The reaction Ge-S + H2S → Ge-SH + H-S of one molecule with one Ge-S bond in GeS₂ in the amorphous state (at one typical 2.26 Å bond of the attacked GeS4 unit, leaving S shared by 2 Ge with a bond angle of 82°, product-state values) was studied in r2SCAN+rVV10 (remark: a learned potential made the glass), where its partial charge of the attacked germanium from Bader analysis equals 1.40 e, its q_Bader(leaving S) equals -0.28 e, its net Bader charge on the reacting molecule's S equals -0.36 e and its net atomic charge of the transferred H from Bader analysis equals -0.02 e.